Calculated properties

When Ni at the Σ3 (112)[1-10] symmetric tilt grain boundary in fcc Rh (substituting on the most compressed Rh site, one solute atom per 0.71 nm²) is calculated with r²SCAN (remark: this method missed its lab check), the segregation energy from a substitutional site in bulk Rh (negative if bound) is -0.01 eV.